Calculated properties

compound & case & method & remark & isotropic hyperfine parameter a for ²⁷Al [MHz] & ²⁷Al anisotropic hyperfine constant b (A∥ = a + 2b) [MHz] \\
\hline
AlN (aluminum nitride) & Ge_Al–Hf_Al center, charge -1, spin 1/2, about Cs symmetry, nucleus: Al with 4 N at 1.86 to 1.90 Å, 3.33 Å from the atom with the most spin, mean of 2 alike & r²SCAN on HSE06 geometries & the isotropic part lacks core polarization & 26.4 & 1.53 \\
corundum (alumina) & Tc_Al, charge +2, spin 1, about C1 symmetry, nucleus: Al with 6 O at 1.81 to 2.04 Å, 2.89 Å from the atom with the most spin & DD-PBE0 on HSE06 geometries & the isotropic part lacks core polarization & 7.98 & 1.05 \\